Formula; Symmetry; System; Theory; G0W0 electron lifetime at 2 eV [fs]; Inelastic mean free path of electrons at 2 eV from one-shot GW [nm]; G0W0 quasiparticle lifetime of holes 2 eV below the Fermi level [fs]; Hole IMFP at 2 eV (G0W0) [nm]; Inelastic mean free path of electrons at 5 eV from one-shot GW [nm]; hot-electron mean free path ratio (majority/minority spin) at 2 eV from one-shot GW
tetragonal Fe3Rh2; No. 139; start: r²SCAN; G0W0@r2SCAN; 2.7; 0.8; 8.1; 2.0; 1.2; 37.3